Simulation summary

When CrFeSr₂AsO₃ (space group P4/nmm) is calculated with r2SCAN, the mass density is 5.52 g/cc, the energy relative to competing phases is -32 meV per atom and the cohesive energy per atom is 5.03 eV/atom.
We ran r2SCAN+rVV10 on the (2 0 1) CdSeS surface (space group P2₁3) and found that its surface energy γ is 0.58 J/m2.
When ZrBe₂Ba₂O₆ (space group R-3m) is calculated with r2SCAN, the mass density is 5.38 g/cc, the energy relative to competing phases is 33 meV per atom and the cohesive energy per atom is 6.34 eV/atom.
When Rb6Cr7Te10 (space group Amm2) is calculated with r2SCAN, the computed electronic band gap is 0.97 eV.
When PtSe (space group P42/m) (temperature: 300) is calculated with Boltzmann equation in PET-MAD, on a structure that the potential relaxed and DFT didn't, the directionally averaged lattice contribution to the thermal conductivity at 300 K (MLFF + BTE) is 20.88 W/(m K), the lattice contribution to the thermal conductivity at 300 K, maximum over all directions (Boltzmann transport, machine-learnt potential) is 22.16 W/(m K), the phonon thermal conductivity κph in the direction where it is lowest, from the Boltzmann equation with an ML potential at 300 K is 18.31 W/(m K), the ratio of κL along the most conductive direction to that along the least conductive at 300 K (Boltzmann transport, ML interatomic potential) is 1.21, the average isotopically pure lattice thermal conductivity at 300 K (BTE, machine-learning potential) is 21.27 W/(m K) and the mean frequency-normalised phonon linewidth at 300 K from MLIP-based Boltzmann transport is 0.31 %.
We ran r2SCAN+U on Cr12O19 (space group R-3) and found that its formation energy is -2.26 eV/atom.
We ran a fit to the RPA's screening (on r2SCAN's bands) on AlInP₂ (space group I-42d) and found that its range-separation parameter μ is 1.21 Å⁻¹.
We ran r2SCAN+rVV10 on In₂Sc₃Te₆ (space group C2/m) and found that its formation energy is -1.06 eV/atom.